cubic Laves phase ZrW2, +1.5% biaxial strain in the (001) plane by PET-MAD-S 1.6 (machine-learned potential) -> strain energy Es 7.219 meV/atom, mean biaxial stress (tension positive) 4.146 GPa
Cd2SSe in P-4m2, No. 115, +3% biaxial strain in the (110) plane by DFT-PBE -> strain energy Es 6.181 meV/atom, mean biaxial stress (tension positive) 1.236 GPa